Simulation summary

the product complex of the gas-phase ligand exchange InHF2 + AlH3 → InH2F + AlH2F, singlet
functional: ωB97M-V//ωB97X-D3(BJ)
remark: not checked against measurements
H_rel (298 K, separated reactants as zero): -338.1 kJ/mol

reactant complex of the gas-phase oxidative addition Cu(acac) + CH3OH → CuH(CH3O)(acac), singlet; acac: acetylacetonate
functional: r²SCAN-D4//ωB97X-D3(BJ)
remark: not checked against measurements
H_rel (298 K, separated reactants as zero): -82.5 kJ/mol

product complex of the gas-phase ligand exchange WOF4 + Al(N(CH3)2)3 → WO(N(CH3)2)F3 + Al(N(CH3)2)2F, spin-zero state
functional: PW6B95-D3(BJ)//ωB97X-D3(BJ)
remark: not checked against measurements
H_rel (298 K, separated reactants as zero): -224.2 kJ/mol

product complex for the gas-phase abstraction reaction SiH₂I₂ + NH₂ → SiHI₂ + NH₃, spin doublet
functional: PBE0-D3(BJ)//ωB97X-D3(BJ)
remark: not checked against measurements
H_rel (298 K, separated reactants as zero): -124.1 kJ/mol

complex between the products CrO₂(NH₂NH)Cl and HCl of the gas-phase CrO₂Cl₂ + N₂H₄ protolysis, spin-zero state
functional: PBE0-D3(BJ)//ωB97X-D3(BJ)
remark: not checked against measurements; spin-contaminated
H_rel (298 K, separated reactants as zero): -69.3 kJ/mol

product complex of the gas-phase silylation Ni(CH2CHCH2)Cp + SiHCl3 → Ni(SiCl3)Cp + CH3CHCH2, spin-zero state
functional: PBE0-D3(BJ)//ωB97X-D3(BJ)
remark: not checked against measurements
H_rel (298 K, separated reactants as zero): -105.9 kJ/mol

an intermediate of the gas-phase silylation Pt(CH3)2(CO)2 + Si2H6 → Pt(SiH3)(CH3)(CO)2 + SiH3CH3, singlet, whose only reacting bonds are the old Pt-C and the new Pt-Si
functional: ωB97M-V//ωB97X-D3(BJ)
remark: not checked against measurements
H_rel (298 K, separated reactants as zero): -29.6 kJ/mol

the product complex of the gas-phase ligand exchange Ti(CH3)Cl3 + Zn(C2H5)2 → Ti(C2H5)(CH3)Cl2 + Zn(C2H5)Cl, singlet
functional: PW6B95-D3(BJ)//ωB97X-D3(BJ)
remark: not checked against measurements
H_rel (298 K, separated reactants as zero): -48.5 kJ/mol

product complex of the gas-phase ligand exchange TiCpCl3 + AlH3 → TiHCl3 + AlH2Cp, spin-zero state
functional: PW6B95-D3(BJ)//ωB97X-D3(BJ)
remark: not checked against measurements
H_rel (298 K, separated reactants as zero): -3.9 kJ/mol

reactant complex of the gas-phase ligand exchange Hf(N(CH3)2)3Cp + SiH2Cl2 → Hf(N(CH3)2)2CpCl + SiH2ClN(CH3)2, spin-zero state
functional: ωB97M-V//ωB97X-D3(BJ)
remark: not checked against measurements
H_rel (298 K, separated reactants as zero): -34.6 kJ/mol

the reactant complex of the gas-phase protolysis Nb(NH2)2F3 + NH3 → Nb(NH2)3F2 + HF, singlet
functional: r²SCAN-D4//ωB97X-D3(BJ)
remark: not checked against measurements
H_rel (298 K, separated reactants as zero): -80.0 kJ/mol

post-reaction complex of the gas-phase protolysis PtF₆ + CH₃CH(CH₃)OH → Pt(CH₃CH(CH₃)O)F₅ + HF, triplet electronic state
functional: PW6B95-D3(BJ)//ωB97X-D3(BJ)
remark: not checked against measurements; strong spin-orbit coupling is left out
H_rel (298 K, separated reactants as zero): -189.6 kJ/mol